* CaThMo₂O₆ (Pmn2₁, no. 31): r2SCAN maximum local moment m_max 1.46 Bohr magnetons, magnetization 0.00 T, E(lowest non-FM order) − E(FM) -184 meV per magnetic atom
* PbMnF₄ (Cmc2₁, no. 36): PBE maximum local moment m_max 4.06 Bohr magnetons, magnetization 0.00 T, E(lowest non-FM order) − E(FM) -41 meV per magnetic atom
* MnCrTe2 (Pmma): PBE maximum local moment m_max 4.01 Bohr magnetons, magnetization 0.00 T, spin polarization ratio at the Fermi energy (absolute value) 0.0 %, E(lowest non-FM order) − E(FM) -15 meV per magnetic atom
* CsFe₂OCl₅ (C2/m, no. 12): r2SCAN+U+rVV10 maximum local moment m_max 3.75 Bohr magnetons, magnetization 0.00 T, E(lowest non-FM order) − E(FM) -114 meV per magnetic atom